At the PET-MAD-S 1.6 (machine-learned potential) level, InGaAl2Sb4 [P3m1, No. 156] (-1% (0001) biaxial strain) shows a min. optical phonon freq. at Γ (imag. as negative) of 32.42 1/cm.

At the Stillinger-Weber (force field) level, wurtzite CdTe [P63mc, No. 186] (pressure: 1.5 GPa) shows a min. optical phonon freq. at Γ (imag. as negative) of 53.74 1/cm.

According to PET-MAD-S 1.6 (machine-learned potential), a 2D sheet of SnZnSSe (using the SnCdSSe cell parameters) (remark: doubtful: it relaxed to a cell whose proportions differ from the given one's by over 8%) has a min. optical phonon freq. at Γ (imag. as negative) of 78.56 1/cm.

According to PBE+D2, wurtzite InP [P63mc] has a min. optical phonon freq. at Γ (imag. as negative) of 46.05 1/cm.

At the PET-OMAD-S (machine-learned potential) level, Ga2B2N3P [Amm2, No. 38] shows a min. optical phonon freq. at Γ (imag. as negative) of -63.23 1/cm.

At the DFT (PBEsol) level, InGaSbAs [R3m] shows a min. optical phonon freq. at Γ (imag. as negative) of 41.75 1/cm.

At the CHGNet 0.3.0 (machine-learned potential) level, WN [P-6m2, No. 187] (using the NbN cell parameters) shows a min. optical phonon freq. at Γ (imag. as negative) of 247.3 1/cm.

According to DFT (PBE), MgCu2Se2 [P-4m2, No. 115] has a min. optical phonon freq. at Γ (imag. as negative) of 43.66 1/cm.

At the DFT (PBE) level, ordered W0.5Mo0.5 [Cmmm, No. 65] (+2% (010) biaxial strain) shows a min. optical phonon freq. at Γ (imag. as negative) of 120.6 1/cm.

At the DFT (PBEsol) level, In2PAs [P-4m2] (-1% uniaxial strain along [001]) shows a min. optical phonon freq. at Γ (imag. as negative) of 55.54 1/cm.

According to MACE-MPA-0 (machine-learned potential), KLaNbRuO6 [F-43m] has a min. optical phonon freq. at Γ (imag. as negative) of -165.1 1/cm.

According to PET-OMAD-S (machine-learned potential), ReO3-type WO3 (-1% uniaxial strain parallel to [110]) has a min. optical phonon freq. at Γ (imag. as negative) of -199.6 1/cm.